compound  space group  system  theory  result
MgBe<sub>3</sub>Te<sub>4</sub>  Pmn2<sub>1</sub>  temperature: 300, carriers: holes, doping: 19  DFT (r2SCAN)  ratio of the maximum p-type power factor along the best axis to the worst-axis power factor at the same carrier concentration (AMSET, 300 K) 1.2; p-type zT_max at 300 K for an assumed κ<sub>lat</sub> 0.21; hole deformation potential Ξ<sub>h</sub> 2.3 eV; ε<sub>∞</sub> used in AMSET 6.4
Si<sub>3</sub>As<sub>2</sub>S<sub>3</sub>  Imm2  temperature: 300, carriers: holes, doping: 19  DFT (r2SCAN)  ratio of the maximum p-type power factor along the best axis to the worst-axis power factor at the same carrier concentration (AMSET, 300 K) 10.3; p-type zT_max at 300 K for an assumed κ<sub>lat</sub> 0.29; hole deformation potential Ξ<sub>h</sub> 3.3 eV; ε<sub>∞</sub> used in AMSET 7.4
LiAl3GeSb2  Imm2  temperature: 300, carriers: holes, doping: 19  DFT (r2SCAN)  ratio of the maximum p-type power factor along the best axis to the worst-axis power factor at the same carrier concentration (AMSET, 300 K) 1.1; p-type zT_max at 300 K for an assumed κ<sub>lat</sub> 0.43; hole deformation potential Ξ<sub>h</sub> 3.1 eV; ε<sub>∞</sub> used in AMSET 11.7; zero-frequency dielectric constant ε(0) given to AMSET 13.9
HfOS  P2<sub>1</sub>3  temperature: 300, carriers: holes, doping: 19  DFT (r2SCAN)  ratio of the maximum p-type power factor along the best axis to the worst-axis power factor at the same carrier concentration (AMSET, 300 K) 1.0; p-type zT_max at 300 K for an assumed κ<sub>lat</sub> 0.41; hole deformation potential Ξ<sub>h</sub> 2.1 eV; ε<sub>∞</sub> used in AMSET 6.6
LiAl3SiAs2  P3m1  temperature: 300, carriers: holes, doping: 19  DFT (r2SCAN)  ratio of the maximum p-type power factor along the best axis to the worst-axis power factor at the same carrier concentration (AMSET, 300 K) 57.7; p-type zT_max at 300 K for an assumed κ<sub>lat</sub> 0.51; hole deformation potential Ξ<sub>h</sub> 3.9 eV; ε<sub>∞</sub> used in AMSET 9.8; zero-frequency dielectric constant ε(0) given to AMSET 12.3
Sc2TiO5  Cmcm  temperature: 300, carriers: holes, doping: 19  DFT (r2SCAN)  ratio of the maximum p-type power factor along the best axis to the worst-axis power factor at the same carrier concentration (AMSET, 300 K) 5.4; p-type zT_max at 300 K for an assumed κ<sub>lat</sub> 0.33; hole deformation potential Ξ<sub>h</sub> 1.6 eV; ε<sub>∞</sub> used in AMSET 4.4; zero-frequency dielectric constant ε(0) given to AMSET 21.4